First-principles data

According to PBEsol, a neutral missing Se atom (4-fold site) in Ti₃Se₄ in P6₃/m (supercell size: 28 atoms) has an avg. 1NN radial relaxation around the defect (+ outward, − inward) of 0.074 Å and a maximum atomic displacement in the host lattice of 0.086 Å.